AuAs$_3$O$_8$ (C2/m); PBEsol; heat of formation -0.93 eV/atom
Mg$_2$Pd (I4/mmm), on the lattice of Ti2Pd; HSE06; lowest q = 0 optical phonon frequency ν$_{opt}$ (minus sign if imaginary) 211.0 cm⁻¹
Sn$_3$SeS$_5$ (R3); LDA (remark: doubtful: it includes the strain energy of another functional's geometry); heat of formation -0.49 eV/atom
ZrTiPd2Si2 (P-4m2); HSE06; volume per atom 17.5 Å³ per atom